First-principles data

DD-r2SCAN predicts that Ag on Si's site in 4H-SiC in P63mc (on the hexagonal site of Si, net spin 3 μB at charge 0 and 2 μB at charge -1) (remark: the spin is unsure; such barriers missed their lab check, and real ones can be far lower) has a Marcus barrier for electron capture in charge state 0 of 2.28 eV, a classical hole-capture energy barrier from the crossing of the configuration-coordinate curves, initial charge -1 of 2.10 eV and a hole capture barrier from Marcus theory (initial charge state -1) of 1.78 eV.
r2SCAN+rVV10 gives C_Zn in zinc-blende ZnTe a Bader charge of the C atom in charge state +2 of -0.79 e, a Bader charge of the C atom in charge state +1 of -0.63 e, a Bader charge of the C atom in charge state 0 of -0.50 e, a Bader charge of the C atom in charge state -2 of -0.84 e and a Bader charge of the C atom in charge state -3 of -1.05 e.
DFT (r2SCAN) predicts that an In atom (bonded to 5 O; 3.89 Å from the defect) at an O vacancy (charge +2; the missing O was bonded to 2 In and 1 Ga; nearest metals Ga at 2.1 Å, In at 2.5 Å, In at 2.5 Å, Ga at 2.6 Å and Ga at 3.3 Å) in amorphous-phase InGaZnO4 (remark: such values missed their lab check, which had only other elements; a learned potential made the glass) has a ¹¹⁵In C_Q of -80 MHz and a η (EFG) of 0.89.
r2SCAN-D4//PBE0-D3(BJ) predicts that the gas-phase reaction [Cd(OEt)2]2 → 2 Cd(OEt)2 (remark: not checked against measurements) has a heat of dissociation at 298 K of 147.9 kJ mol⁻¹.
rev-vdW-DF2 gives an ordered monolayer of the thiol C8H18S (R-SH → RS* + ½ H2, R = octyl) on pristine W(110) (4.72 molecules/nm², 1 per cell) a tail gauche bond count of 0 per cell, a number of adsorbate–surface bonds averaged over the molecules of 3 per molecule and an average distance from the adsorbate's S to the surface W atoms it is bonded to of 2.50 Å.
rev-vdW-DF2//r2SCAN+rVV10 gives atomic N adsorbed on α-quartz SiO2(0001) with 9.7 geminal silanols per nm² (coverage 0.70 per nm², reacted: NOH (with OH from the surface, on Si)) (remark: the same calculation in r2SCAN+rVV10 missed its lab check; other products may be lower) an energy of reactive adsorption from the gas phase, negative for exothermic adsorption of -1.33 eV.
r2SCAN with HSE06 band edges gives Re_Ti in anatase titania (using elemental reference phases for the atomic chemical potentials) (remark: not checked against measurements) a defect formation energy E^f for a mid-gap Fermi level of 3.30 eV and a lowest-formation-energy charge state at midgap of 3 e.
r2SCAN+rVV10//rev-vdW-DF2 predicts that atomic Cl adlayer on Mo(110) (slab area 1.12 × 10⁻¹⁴ cm² per cell) has a ΔE_f per adsorbate at 0.9 nm^-2 vs. Cl2(g), mean of -3.26 eV, a ΔE_f per adsorbate at 3.6 nm^-2 vs. Cl2(g), mean of -3.31 eV, a ΔE_f per adsorbate at 5.3 nm^-2 vs. Cl2(g), mean of -3.27 eV, a ΔE_f per adsorbate at 7.1 nm^-2 vs. Cl2(g), mean of -3.15 eV, a ΔE_f per adsorbate at 8.0 nm^-2 vs. Cl2(g), mean of -3.08 eV and a ΔE_f per adsorbate at 8.9 nm^-2 vs. Cl2(g), mean of -2.99 eV.